DFT results

1. InGaSeTe, sheet, two layers, parallel, Te over In: r2SCAN+D3(BJ) (remark: doubtful) electron affinity 4.45 eV
2. indium monosulfide, 2D slab, two layers, turned 180°, S over In: BLYP VBM depth below vacuum 5.91 eV
3. BaF2N2SrZn2 [P2_1/m], 2 + 2 superlattice: GGA-PBE formation energy per atom -1.48 eV per atom
4. gallium selenide, 2D slab: rev-vdW-DF2 formation energy per atom -0.51 eV per atom
5. Cr2N6NbTi2V [P-3m1], 2 + 2 superlattice: LDA theoretical band-gap energy 0.00 eV
6. zirconium disulfide, 2D slab: r²SCAN VBM depth below vacuum 6.71 eV
7. KSnSb [P63mc]: r²SCAN formation energy per atom -0.43 eV per atom
8. Cd2ClP [P3m1]: GGA-PBEsol formation energy per atom -0.33 eV per atom